First-principles data

| Compound | System | Theory | Remark | Result |
|---|---|---|---|---|
| amorphous phase of In-Ga-Zn-O with 3:2:1 cation stoichiometry | O atom (bonded to 2 In and 1 Ga; 3.96 Å from the defect) at interstitial H (charge -1; as a hydroxyl; nearest metals Ga at 2.4 Å, In at 2.7 Å, Ga at 2.8 Å, Ga at 3.0 Å and Ga at 3.0 Å) | HSE06 on r²SCAN geometries | such values missed their lab check; a learned potential made the glass; metals trap two of the electrons, and in HSE06 such forms are almost never as stable as charge +1 | NQCC C_Q for ¹⁷O 5.43 MHz |
| amorphous phase of In-Ga-Zn-O with 1:2:1 cation stoichiometry | O atom (bonded to 3 Ga at 1.80 to 1.94 Å), pristine, quenched model 6 | LAK on r²SCAN geometries | such values missed their lab check; a learned potential made the glass | NQCC C_Q for ¹⁷O 4.66 MHz |
| amorphous InZnO_x (In/Zn = 2/1) | O atom (bonded to 3 In; 2.65 Å from the defect) at an O vacancy holding two H (charge +2; as one H on metal and a hydroxyl; the missing O was bonded to 3 In and 1 Zn; nearest metals In at 2.1 Å, In at 2.1 Å, In at 2.6 Å, Zn at 2.9 Å and In at 3.2 Å) | DFT (r2SCAN) | such values missed their lab check; a learned potential made the glass | NQCC C_Q for ¹⁷O 5.28 MHz; asymmetry parameter η of the electric field gradient tensor 0.54 |
| amorphous phase of In-Ga-Zn-O with 2:1:2 cation stoichiometry | O atom (bonded to 2 In and 1 Zn at 1.92 to 2.21 Å), pristine, quenched model 5 | LAK on r²SCAN geometries | such values missed their lab check; a learned potential made the glass | NQCC C_Q for ¹⁷O 2.10 MHz |